Computed values

| crystal | symmetry | case | functional | result |
|---|---|---|---|---|
| BaF4OTi | Pbcm | - | DFT (r2SCAN) | formation energy -3.91 eV atom⁻¹ |
| S4Sc6Zn | C2/m | spin-orbit: if heavy | DFT (r2SCAN) | electron-phonon-coupling-weighted log-average phonon energy 20.6 meV; electron–phonon coupling constant times mean square phonon energy (r2SCAN, including any spin–orbit correction) 176 meV² |